Computed values

Formula, Symmetry, Case, Functional, Remark, Result
RuAl, Pm-3m, "randomly placed Mo atoms on Al sites, 6.1 per 100 lattice sites, or 12% of the Al sites", DFT-PBEsol, -, density of states at the Fermi level 0.66 states/(eV atom)
the reaction Ir(CH2CHCH2)2* + O* → Ir(CH2CHCH2)(CH2CCH2)* + OH* on Ir(111), -, -, optB88-vdW//rev-vdW-DF2, this method puts whole depositions too far uphill, "reaction energy relative to isolated adsorbed species, without coadsorbate interactions 0.02 eV"
diamond cubic Si, Fd-3m, "S_i diffusion, path: the lowest for long-range travel, charge 0", DFT-PBEsol, -, E_m 1.24 eV
an N vacancy in a stack of amorphous Al2O3 between TaN(001) electrodes with 4.8 more O per nm², -, "4.4 Å inside the electrode from interface 1, at a site bonded to 6 Ta, 8.0×10¹³ per cm²", DFT-PBEsol, one site in one model; not checked against measurements, "formation energy with E_F at the electrode Fermi level, relative to N2 molecules 0.27 eV"
adsorbate-free Ru(0001), -, "C atom (in C3H9Si; bonded to 3 H and Si, and to Ru of the surface; one of 2 alike) of reacted SiMe3Cl (split into C3H9Si (on Ru) and Cl (on Ru)), surface concentration Γ = 0.99 nm⁻²", RPBE ΔSCF on r²SCAN+rVV10 geometries, "its lab check passed, but had no case like this; other products may be lower", "C 1s binding energy (referenced to the Fermi level, calibrated to one measured line) 283.64 eV"
"thermal ALD of Mo3Si on Si-terminated Mo3Si(110) from MoI4, then SiCl4, then H2", -, "doses: 10 Pa for 2 s then 100 Pa for 10 s then 100 Pa for 10 s, with 5 s purges", a mean-field microkinetic model on rev-vdW-DF2 (worse than guessing on published processes), "this model missed its lab check; growth from the precursor alone may be false; by-products leave only because the model's crowding weakens their binding; unlimited, CVD-like growth from an endless supply of gas, with solid MoI2 favoured", net Mo atom uptake per ALD cycle at 200 °C 4.1 atoms/nm²; net Si atom uptake per ALD cycle at 200 °C 1.2 atoms/nm²
the reaction RhF2* + H* → RhF* + HF* on Si-terminated MnP-type RhSi(011) (axes b < a < c), -, -, harmonic transition-state theory on r²SCAN+rVV10//rev-vdW-DF2, "the same calculation in rev-vdW-DF2 missed its lab check on barriers; a bond is so stretched that an adsorbate may be little more than its pieces; the saddle is only one stage's, and another may be higher; DFT didn't follow the whole path; a reactant or product has no intact minimum", "log10 of the reverse rate constant in s⁻¹ at 300 °C, per site at unit coverages 8.8"
amorphous SiO2 surface bearing 4.1 OH groups per nm², -, "dimethylbis(methylcyclopentadienyl)hafnium adsorbed, A = 1.45 nm² per cell", transition-state theory on ωB97M-V//r²SCAN+rVV10, not checked against measurements; one patch of a glass that a learned potential made; the slab has a lower form, "E_a(molecular desorption, 250 °C) in the Arrhenius rate law 0.99 eV; 150 °C rate constant for desorption as the intact molecule, as log10(k/s⁻¹) 5.5; 250 °C rate constant for desorption as the intact molecule, as log10(k/s⁻¹) 7.8; 350 °C rate constant for desorption as the intact molecule, as log10(k/s⁻¹) 9.3; 450 °C rate constant for desorption as the intact molecule, as log10(k/s⁻¹) 10.4"